Simulation summary

Formula	Space group	Case	Theory	Work function [eV]
Ta<sub>6</sub>Ru<sub>5</sub>Rh (100)	C2/m, #12	slab thickness = 18.7 Å	HSE	4.60
ZrPtZnIn (110)	F-43m, #216	slab thickness = 4.6 Å	GGA-PBEsol	4.46